DFT results

the reaction Pt(CH2CHCH2)2* → Pt(CH2CHCH2)* + CH2CHCH2* on Si-terminated PtSi(011) (axes b < a < c) precovered with 2.5 H per nm², 1.58 nm² cell by rev-vdW-DF2 (remark: this method missed its lab check on clean surfaces' barriers; the saddle is mainly another motion than the bond's breaking) → activation energy from the adsorbed reactant 0.43 eV, transition-state level on the energy profile, with the gas-phase reactant as zero -3.34 eV, TS energy shift, covered minus clean surface, gas-referenced -0.02 eV
reaction cyclo[C(CH)CCCHCH]* → cyclo[CCCCHCH]* + CH* on Al-terminated D023-ZrAl3(110) by rev-vdW-DF2 (remark: this method missed its lab check) → activation energy from the adsorbed reactant 1.73 eV
dissociation of adsorbed Mo(PF3)6 to adsorbed Mo(PF3)5 and PF3 on the Mo(110) surface with NH preadsorbed at a coverage of 6.8 nm⁻², 1.75 nm² surface supercell by r2SCAN+rVV10//rev-vdW-DF2 (remark: the same calculation in rev-vdW-DF2 missed its lab check on clean surfaces' barriers; only an estimate, as no saddle converged) → activation energy from the adsorbed reactant 1.12 eV, transition-state level on the energy profile, with the gas-phase reactant as zero 0.41 eV
reaction Ru(cymene)(chd)* → Ru(cymene)* + chd* on Ru(0001) precovered with 7.5 O per nm², 1.59 nm² cell, chd: 1,3-cyclohexadiene, cymene: p-cymene by r2SCAN+rVV10//rev-vdW-DF2 (remark: the same calculation in rev-vdW-DF2 missed its lab check on clean surfaces' barriers; includes a transfer of charge that depends on the cell, and is probably overstated; the path may rise further; only an estimate, as no saddle converged) → activation energy from the adsorbed reactant 0.91 eV
reaction Rh(MeCp)(chd)* → Rh(cyclo[CH2CHCHCHCHCH])(MeCp)* + H* on Rh(211) precovered with 1.7 (MeCp) per nm², 1.78 nm² cell, chd: 1,3-cyclohexadiene by rev-vdW-DF2 (remark: this method missed its lab check on clean surfaces' barriers; an adsorbed state may be short-lived; the layer has a lower arrangement that the search missed; the barrier may be too high, as the path starts above the reactants' lowest state; the saddle has no imaginary mode on a rigid slab; DFT didn't follow the whole path) → activation energy from the adsorbed reactant 1.05 eV
reaction Ir(C2H4)2(acac)* → Ir(CH3C(O)CC(CH3)O)(C2H4)2* + H* on Ir(211) precovered with 4.4 Al per nm², 1.82 nm² cell, acac: acetylacetonate by RPBE//rev-vdW-DF2 (remark: an adsorbed state may be short-lived; the barrier may be far too high, as the path may not begin at the reactant's lowest pose) → activation energy from the adsorbed reactant 0.17 eV
reaction Cu(hfac)(vtms)* → Cu(CF3C(O)CC(CF3)O)(vtms)* + H* on Al-terminated θ-CuAl2(001) precovered with 1.6 hfac per nm², 1.83 nm² cell, hfac: hexafluoroacetylacetonate, vtms: vinyltrimethylsilane, SiC5H12 by RPBE//rev-vdW-DF2 (remark: the surface itself rearranges; the layer rearranges into a higher form than its reference, and a lower one may exist; the reactant is unbound in this method, so this means little) → activation energy from the adsorbed reactant 2.80 eV
reaction Al(Me-amd)Cl* → AlCl* + Me-amd* on Al-terminated Ni2Al3(10-11), Me-amd: N,N'-dimethylacetamidinate by optB88-vdW//rev-vdW-DF2 (remark: the same calculation in rev-vdW-DF2 missed its lab check) → activation energy from the adsorbed reactant 0.81 eV
dissociation of adsorbed Al(N(CH3)2)2 into adsorbed Al(N(CH3)2) and N(CH3)2 on Al/Ru-terminated RuAl(110) by optB88-vdW//rev-vdW-DF2 (remark: the same calculation in rev-vdW-DF2 missed its lab check) → activation energy from the adsorbed reactant 0.54 eV
reaction Ti(CH3)2(NH3)Cp2* → Ti(CH3)(NH3)Cp2* + CH3* on N/Ti-terminated TiN(100) by r2SCAN+rVV10//rev-vdW-DF2 (remark: the same calculation in rev-vdW-DF2 missed its lab check) → activation energy from the adsorbed reactant 0.45 eV
decomposition of CH2CHCHC* into CHCHCHC* and H* over the Mo/Si-terminated (110) facet of MoSi2 in its tetragonal phase by rev-vdW-DF2 (remark: this method missed its lab check) → activation energy from the adsorbed reactant 0.71 eV
CH3CCH* → CH2CCH* + H* on the Si/Ti-terminated C54-TiSi2(131) surface (lattice parameters a < b < c) by optB88-vdW//rev-vdW-DF2 (remark: the same calculation in rev-vdW-DF2 missed its lab check) → activation energy from the adsorbed reactant 0.83 eV, transition-state level on the energy profile, with the gas-phase reactant as zero -1.92 eV
bond-breaking step that turns adsorbed CH3CCC(CH3)O into adsorbed CH3CCCCH3 plus oxygen adatom on Co/Si-terminated CoSi2(110) by optB88-vdW//rev-vdW-DF2 (remark: the same calculation in rev-vdW-DF2 missed its lab check; the saddle has no imaginary mode on a rigid slab) → activation energy from the adsorbed reactant 0.85 eV, transition-state level on the energy profile, with the gas-phase reactant as zero -2.27 eV
elementary step *BF → *B + *F on Pt(111) by optB88-vdW//rev-vdW-DF2 (remark: the same calculation in rev-vdW-DF2 missed its lab check) → activation energy from the adsorbed reactant 3.08 eV
reaction HfCp2(NH)* → HfCp2N* + H* on Hf/N-terminated HfN(100) by r2SCAN+rVV10//rev-vdW-DF2 (remark: the same calculation in rev-vdW-DF2 missed its lab check; an adsorbate's ring lies on the surface, and has nearly left its metal) → activation energy from the adsorbed reactant 1.83 eV